Computed values

Q: What does PBEsol give for PtPdCa₂O₆ (P312)?
A: The mean electronic relative permittivity is 5.302 and the long-wavelength refractive index (mean over directions) is 2.303.

Task: estimate the HLE16 result for ordered Cs₀.₅Rb₀.₅ZnP (P-3m1).
Answer: mean electronic relative permittivity 5.789 and long-wavelength refractive index (mean over directions) 2.406

Q: What does PBEsol give for SrSiVBiO₈ (P3)?
A: The mean electronic relative permittivity is 4.931 and the long-wavelength refractive index (mean over directions) is 2.221.

Q: What does AK13 give for KAgZrF6 (P312)?
A: The mean electronic relative permittivity is 1.938 and the long-wavelength refractive index (mean over directions) is 1.392.

Q: What does PBEsol give for Al₆AsP₅ (Cm)?
A: The mean electronic relative permittivity is 8.519 and the long-wavelength refractive index (mean over directions) is 2.919.

Q: What does r2SCAN give for Al₂SiO₅ (Cmcm)?
A: The mean electronic relative permittivity is 2.947 and the long-wavelength refractive index (mean over directions) is 1.717.
When Al2SiO5 (sillimanite, Pnma) is measured, the refractive index is 1.65 (average index).

Q: What does PBEsol give for TaAu₃SeS₃ (R3m) (remark: doubtful)?
A: The mean electronic relative permittivity is 7.749 and the long-wavelength refractive index (mean over directions) is 2.784.

Task: estimate the PBEsol result for ordered LiSr₀.₅Ca₀.₅MgSiN₃ (C2).
Answer: mean electronic relative permittivity 4.883 and long-wavelength refractive index (mean over directions) 2.210

Task: estimate the PBEsol result for Be₃MgPo₄ (P-43m) (remark: doubtful).
Answer: mean electronic relative permittivity 8.928 and long-wavelength refractive index (mean over directions) 2.988

Q: What does PBEsol give for RhBaRbF₆ (F-43m)?
A: The mean electronic relative permittivity is 2.686, the long-wavelength refractive index (mean over directions) is 1.639 and the birefringence (extraordinary less ordinary index) is 0.000.

Q: What does PBEsol give for ordered Sn₀.₇₅Si₀.₂₅O₂ (Immm)?
A: The mean electronic relative permittivity is 4.369 and the long-wavelength refractive index (mean over directions) is 2.090.

Q: What does PBEsol give for SnSi3O8 (Immm)?
A: The mean electronic relative permittivity is 3.732 and the long-wavelength refractive index (mean over directions) is 1.932.